| Formula | Symmetry | Case | Functional | Remark | Result |
|---|---|---|---|---|---|
| PtAlO2 | R-3m | - | LDA | - | calculated VBM–CBM gap 0.00 eV |
| RuTeSe | #198 | - | r2SCAN | - | high-frequency dielectric constant ε_∞ (r2SCAN) 16.71 |
| Ce4PtO9 | #69 | - | r2SCAN | - | B_0 183 GPa |
| Ni2Cu2Zn3Ge | #59 | - | r2SCAN+rVV10 | - | mean atomic volume 12.0 Å3/atom |
| Ti7Ta5Pd16 | #123 | C at an interstitial site (C_i) | r2SCAN | - | binding energy of an extra carbon atom to the host lattice 1.35 eV; relaxation volume of one C interstitial 7.6 Å^3; change in total magnetic moment of the cell on adding one C atom 0.00 Bohr magnetons |
| TiWCo6 | #123 | H at an interstitial site (H_i) | r2SCAN | - | binding energy of an extra hydrogen atom to the host lattice 0.17 eV; relaxation volume of one H interstitial 1.4 Å^3; change in total magnetic moment of the cell on adding one H atom -0.94 Bohr magnetons; net magnetic moment reduction caused by one added H atom 0.94 Bohr magnetons |
| Cu2SiTe2Se | Cc | - | r2SCAN+rVV10 | - | magnetic moment per atom 0.00 μB/atom |
| CsAlSi(001) surface | #129 | - | r2SCAN+rVV10 | - | WF 1.56 eV |
| Sr2BeMnO5 | #74 | - | r2SCAN | - | maximum local magnetic moment 2.46 Bohr magnetons; magnetization 0.00 T; energetic preference for ferromagnetism over the lowest-lying alternative ordering -42 meV per magnetic atom |
| NiIr4Ga3 | #139 | - | r2SCAN | - | calculated VBM–CBM gap 0.00 eV |
| CsYSc4Zr2N8 | #11 | - | r2SCAN | - | crystallographic density D_x 5.04 g/cm3; formation energy with respect to competing phases 57 meV/atom; cohesive energy of the solid 6.24 eV/atom |
| Lu7AgGe4O20 | C2/c | - | r2SCAN | - | E_f -2.81 eV/atom |
| MgHf2N3(130) surface | #71 | - | r2SCAN | - | surface energy 1.53 J/m2 |
| Pd6In2BH | Fm-3m | - | r2SCAN | - | crystallographic density D_x 10.49 g/cm3; cohesive energy of the solid 4.25 eV/atom; DOS at E_F 0.482 per eV per atom |
| LaUSe2 | #166 | - | r2SCAN | - | mean atomic volume 27.2 Å3/atom |
| Li2Cu2HgZnSn2S8(102) surface | #81 | - | r2SCAN | may be polar | surface energy 0.59 J/m2 |
| Mg2GeSeBr2Cl2 | #156 | substitutional S impurity at the Cl site (SCl) | r2SCAN+rVV10, against HSE06's band edges | - | dopant acceptor level above the VBM 0.60 eV; deepest defect level measured from the nearest band edge 0.60 eV |
| AuGeP | #160 | - | r2SCAN | - | crystallographic density D_x 7.63 g/cm3; formation energy with respect to competing phases 52 meV/atom; cohesive energy of the solid 3.69 eV/atom |
| Na26ScNb7O32 | #1 | - | r2SCAN | - | deintercalation potential of the least strongly bound Na atom 1.33 V; effective volume of the most weakly bound Na atom 10.4 Å^3; binding energy of the most weakly bound Na atom 1.33 eV; change in total magnetization of the cell upon extraction of one sodium atom 1 Bohr magnetons; onset potential for sodium extraction 1.33 V |
| hcp Ir | - | - | PBEsol | - | E_f 0.08 eV/atom |
| Li5In2SbTe2S6 | #3 | - | r2SCAN+rVV10 | - | B_0 34 GPa |
| NbNi6Al | #123 | - | r2SCAN | - | magnetic moment per atom 0.00 μB/atom |
| TaSbO4F2 | #12 | - | r2SCAN | - | mean atomic volume 14.7 Å3/atom |
| Dy3CdO2(BH4)2Br3F2 | #143 | - | HSE06 | 4f levels left out | calculated E_g (direct) 3.43 eV |